DFT results

Na3AlGeSe in #46 by PBE+D3 -> computed band gap 0.43 eV
W2IrCo5 in #38 by DFT-PBEsol -> computed band gap 0.00 eV
ordered Cs0.5Rb0.5PbI3 in #123, under 4.5 GPa by DFT-HSE06 -> computed band gap 1.18 eV
ScHfCu2 in #123, uniaxial strain ∥ [100]: +1%, transverse dimensions constant by DFT-PBE -> computed band gap 0.00 eV
Ni4S5F3 in Imm2 by DFT-r2SCAN (remark: doubtful) -> computed band gap 0.00 eV
zinc-blende CdS in #216 by DFT-HSE06 -> computed band gap 1.87 eV [experimental value: band gap 2.4 eV (zincblende, 300 K, direct)]
ordered Hf0.75Zr0.25Se2 in #12, (100) plane strained biaxially by +1% by DFT-HSE06 -> computed band gap 1.14 eV
ordered WS1.5Se0.5 in #156 by PBE0 -> computed band gap 2.02 eV